Simulation summary

crystal, system, functional, remark, net Ru deposition per ALD cycle at 100 °C [atoms/nm²], net Ru deposition per ALD cycle at 200 °C [atoms/nm²]
"thermal Ru ALD on Ru(0001) using (ethylbenzene)(1,3-butadiene)Ru(0) and H2O", "doses: 10 Pa for 2 s then 100 Pa for 10 s, with 5 s purges, PhEt: ethylbenzene", a mean-field microkinetic model on RPBE//rev-vdW-DF2 (worse than guessing on published processes), "this model missed its lab check; the precursor already loosens a ligand as it lands; the model has no sink for the precursor's carbon, so any that stays limits growth; no growth of Ru, with solid C favoured; that may be false, as this functional puts deposition too far uphill", 0.00, 0.00